DFT results

r²SCAN predicts that an O atom (bonded to 2 In and 2 Zn; to 2 In and 1 Zn without the defect; 3.51 Å from the defect) at an O vacancy holding one H (charge +1; as H on metal; the missing O was bonded to 1 In, 1 Ga and 1 Zn; nearest metals Ga at 1.5 Å, Zn at 2.4 Å, In at 3.3 Å, Zn at 3.4 Å and Zn at 3.4 Å) in low-density non-crystalline InGaZnO4 (mass density 5.24 g/cm³) (remark: not checked against measurements; a learned potential made the glass; without the cell's charged background, about 0.2 eV higher per unit of positive charge; with the core hole its sign may differ) has an initial-state O 1s binding energy relative to the average for oxygen in the defect-free film of -0.01 eV and an initial-state oxygen 1s core-electron binding energy minus that of the same atom without the defect of 0.25 eV.